Simulation summary

| Crystal | System | Method | Ru-O bond length in the transition state (breaking bond) [Å] | Magnitude of the TS imaginary frequency with the slab atoms held fixed [cm-1] | Total net Bader charge of the adsorbed species in the TS geometry [e] | ΔE_ZPE‡ for the forward reaction [eV] |
|---|---|---|---|---|---|---|
| the reaction RuO2* → RuO* + O* on Ru(0001) precovered with 3.9 CO per nm² | 1.02 nm² cell | rev-vdW-DF2 | 2.78 | 128 | -1.23 | -0.01 |